Simulation summary

BeCo$_{2}$O$_{4}$ in Fd-3m, #227 / r²SCAN+U / compression modulus 246 GPa
K$_{4}$ZnGa$_{12}$P$_{10}$ in I-43m, #217, temperature: 600, bands: hse06, carriers: electrons, doping: 19 / perturbation theory (r²SCAN) / optical dielectric constant (AMSET input) 10.9
AgTcO$_{4}$(100) in I4$_{1}$/amd, #141 / r²SCAN+rVV10 / surface energy 0.29 J m⁻²
K$_{8}$Pd$_{6}$SiSe$_{12}$F$_{6}$ in R-3m, #166 / HSE06 / computed smallest direct band-gap energy E$_{g}$,dir 1.61 eV / mass density 4.29 g/cc / energy above the convex hull of competing phases 58 meV/atom
ordered BeGe$_{0.5}$Si$_{0.5}$N$_{2}$ in I-4, #82 / r²SCAN+rVV10 / compression modulus 226 GPa
wurtzite MnN / r2SCAN / rigidity modulus 44 GPa / Young's modulus (Y) 121 GPa
ThOs$_{4}$Sb$_{12}$(310) in Im-3, #204 / r2SCAN / surface energy 1.24 J m⁻²
Li$_{2}$MgGa$_{4}$(0001) in P6$_{3}$/mmc, #194 / r2SCAN / work function φ 3.08 eV
Rh$_{2}$WO$_{6}$ in P-31m, #162, temperature: 300 / r2SCAN / r2SCAN Boltzmann-transport lattice thermal conductivity κ$_{l}$ along the best-conducting direction at room temperature 32.56 W m-1 K-1 / isotopically pure average lattice thermal conductivity at room temperature (r2SCAN, BTE) 31.18 W m-1 K-1 / four-phonon scattering rate of heat-carrying phonons normalized to their total rate at room temperature (Boltzmann equation, r2SCAN functional) 2.0 % / Λ$_{50}$ at room temperature (phonon BTE, r2SCAN) 87.4 nm / lattice contribution to the thermal conductivity along a at room temperature (Boltzmann transport, r2SCAN functional) 32.56 W m-1 K-1 / lattice thermal cond. κ$_{latt}$ ∥ b (T = 300 K, r2SCAN, Boltzmann eq.) 32.56 W m-1 K-1
CuAlTe$_{2}$ in P-4m2, #115, temperature: 300 / r2SCAN / r2SCAN Boltzmann-transport lattice thermal conductivity κ$_{l}$ along the best-conducting direction at room temperature 13.96 W m-1 K-1 / isotopically pure average lattice thermal conductivity at room temperature (r2SCAN, BTE) 13.29 W m-1 K-1 / four-phonon scattering rate of heat-carrying phonons normalized to their total rate at room temperature (Boltzmann equation, r2SCAN functional) 18.6 % / Λ$_{50}$ at room temperature (phonon BTE, r2SCAN) 103.2 nm / lattice contribution to the thermal conductivity along a at room temperature (Boltzmann transport, r2SCAN functional) 13.96 W m-1 K-1 / lattice thermal cond. κ$_{latt}$ ∥ b (T = 300 K, r2SCAN, Boltzmann eq.) 13.96 W m-1 K-1 [experiment: CuAlTe2 (chalcopyrite, I-42d): thermal conductivity = 0.032 W/(cm K)]
ordered ZnGa$_{0.5}$Al$_{0.5}$(0001) in R3m, #160 / r²SCAN+rVV10 / surface energy 0.69 J m⁻²
NaNbO$_{2}$(0001) in P6$_{3}$/mmc, #194 / r²SCAN+rVV10 (remark: may be polar) / surface energy 2.10 J m⁻²
SmHgW$_{2}$O$_{8}$(01-2) in P-1, #2 / r2SCAN / surface energy 0.52 J m⁻²
AgCl in P6$_{3}$/mmc, #194 / r2SCAN / compression modulus 52 GPa [experiment: AgCl (Fm-3m): bulk modulus = 43.4 GPa (295 K, calculated from measured elastic constants)]
Ba$_{2}$MnTe$_{6}$ in Amm2, #38 / r²SCAN+rVV10 / mass density 5.87 g/cc / energy above the convex hull of competing phases 83 meV/atom / atomization energy per atom 3.56 eV atom⁻¹ / density of states at the Fermi energy 0.16 per eV per atom
AgAsO$_{3}$ in R-3, #148, wavelength: 355, thickness: 2000, diameter: 80, bias: 5, gap: HSE06, bands: semilocal / a photodiode's simulation (drift-diffusion, with HSE06's gap and AMSET on r²SCAN's bands) / PD bandwidth 3.48 GHz / quantum efficiency under 355 nm illumination 99 % / product of 3 dB bandwidth and QE 3.45 GHz / saturation current density J$_{sat}$ 298.9 A/cm²
CaLuB$_{3}$O$_{7}$ in Cmm2, #35 / DD-r²SCANH with spin-orbit coupling / smallest vertical gap relative to the band gap E$_{g}$, both from DD-r2SCANH 0.13 eV
La2NiTiO6 in P-1 / r²SCAN+U / compression modulus 163 GPa
MAX-phase V$_{2}$GaC / r2SCAN / formation energy from the elements -0.59 eV atom⁻¹
YAlSe$_{2}$Cl$_{2}$ in P2/c, #13 / r2SCAN / compression modulus 12 GPa
CdZn2I6 in Pc, (100) surface / r²SCAN+rVV10 / surface energy 0.14 J m⁻²
RbBaSb in P6$_{3}$/mmc, #194 / r2SCAN / compression modulus 23 GPa
Dy$_{2}$IrAg in Fm-3m, #225 / phonons alone in r²SCAN, at 300 K / r2SCAN electron mean free path at room temperature 8.8 nm
Ca$_{4}$Ir$_{6}$O$_{19}$ in I23, #197 / r2SCAN / maximum atomic magnetic moment μ$_{max}$ 0.64 Bohr magnetons / magnetisation μ$_{0M}$ 0.00 T / Fermi-level spin polarization magnitude 0.00 % / energetic preference for ferromagnetism over the lowest-lying alternative ordering -31 meV per magnetic atom